vdW-DF2 gives Br₃Zn (C2) (cell parameters taken from CdBr₃) (remark: doubtful: it relaxed to a cell whose proportions differ from the given one's by over 8%) a conduction-band effective mass of 2.41 m₀.
rVV10 gives C₄H₆I₂N₂Zn (Cmcm) (at 2 GPa) (remark: doubtful) a conduction-band effective mass of 1.90 m₀.
vdW-DF-cx gives Bi₂O₇Sr₂ (C2/m) a conduction-band effective mass of 0.46 m₀.
TM predicts that F₆In₂Ti (P-3m1) (remark: doubtful) has a conduction-band effective mass of 4.47 m₀.
r²SCAN predicts that Cd₂InLiSe₄ (I-42m) ((001) in-plane biaxial strain of +3%) has a conduction-band effective mass of 0.16 m₀.
mBEEF gives B₂CaF₈ (P-3m1) ((0001) in-plane biaxial strain of +1.6%) a conduction-band effective mass of 0.94 m₀.
GGA-PBEsol predicts that S₁₂WY₆ (R-3) has a conduction-band effective mass of 0.69 m₀.
DFT-LDA predicts that silicon carbide (P3m1) has a conduction-band effective mass of 0.35 m₀. In experiments on SiC (α, P63mc), the electron mass is 0.6 m_e (averaged effective mass).
r2SCAN-L gives Al₄C₄Si (P6₃mc) ((0001) in-plane biaxial strain of -1%) a conduction-band effective mass of 0.34 m₀.
v2-sregTM predicts that CaCu2Te2 (P-3m1) has a conduction-band effective mass of 0.43 m₀.
DFT-LDA gives Au₂BiCs₄P (Amm2) a conduction-band effective mass of 0.39 m₀.
SG4 predicts that Sr2AlGaSn2H2 (P3m1) has a conduction-band effective mass of 0.25 m₀.
GGA-PBEsol predicts that Ag2CdZn3Ga2S8 (P1) (at 6 GPa) has a conduction-band effective mass of 0.17 m₀.
GGA-PBEsol predicts that Ba₂O₈Pb₄Ti (I4/mmm) has a conduction-band effective mass of 0.38 m₀.
r²SCAN gives AgCr₂O₈Sc (I-4m2) (at 4 GPa) a conduction-band effective mass of 1.37 m₀.
rev-vdW-DF2 predicts that At₂ClLu (R3m) has a conduction-band effective mass of 0.29 m₀.
r²SCAN gives AlCdSbSe (R3m) a conduction-band effective mass of 0.12 m₀.
GGA-PBEsol gives Cu₄SSc₄Se₇ (Imm2) (remark: doubtful) a conduction-band effective mass of 1.13 m₀.
r2SCAN+rVV10 predicts that Hg₂Pb₃S₅ (R3m) has a conduction-band effective mass of 0.22 m₀.
HISS gives C₄H₅BrClN₃ (P-1) ((001) in-plane biaxial strain of +3%) a conduction-band effective mass of 3.03 m₀.
rev-vdW-DF2 gives O₄PtSi₂ (P2₁/c) (under uniaxial strain of -3% in the [100] direction) a conduction-band effective mass of 0.65 m₀.
rev-vdW-DF2 predicts that Ga4TeSe3 (P63mc) (+1% uniaxial strain along [1-100]) (remark: doubtful: the gap is so narrow that the bands may be inverted) has a conduction-band effective mass of 0.07 m₀.
GGA-PBEsol gives Na6AsPS8 (Pm) (+2% uniaxial strain along [001]) (remark: doubtful) a conduction-band effective mass of 1.74 m₀.
GGA-PBEsol gives Cl₄Rb₂S (I4/mmm) a conduction-band effective mass of 0.87 m₀.
GGA-PBEsol gives ordered Si₀.₂Ge₀.₈ (R-3m) (at 3 GPa) (remark: doubtful: the gap is so narrow that the bands may be inverted) a conduction-band effective mass of 0.28 m₀.
r²SCAN predicts that AlGa₄InN₈Y₂ (Amm2) has a conduction-band effective mass of 0.22 m₀.
DFT-LDA predicts that rosiaite (lead metaantimonate) ((0001) in-plane biaxial strain of -4.5%) has a conduction-band effective mass of 0.36 m₀.
HSE06+D3 predicts that rhombohedral sulfur (R-3) ((0001) in-plane biaxial strain of +0.75%) (remark: doubtful) has a conduction-band effective mass of 1.29 m₀.
GGA-PBEsol gives AlB₅N₄P₂ (R3) ((0001) plane strained biaxially by +1%, remaining dimensions unchanged) a conduction-band effective mass of 0.83 m₀.
GGA-PBEsol predicts that Cu3PS4 (I-42m) has a conduction-band effective mass of 0.54 m₀.
GGA-PBEsol gives Ag₃AuHg₂O₈ (P-1) a conduction-band effective mass of 1.23 m₀.
GGA-PBEsol predicts that As₂PSbSi₂Zn₂ (C2) has a conduction-band effective mass of 0.15 m₀.